When MnFePtNi9 in P4mm, #99 (-2.4% (001) biaxial strain) is calculated with PBEsol, the theoretical E_gap is 0.00 eV.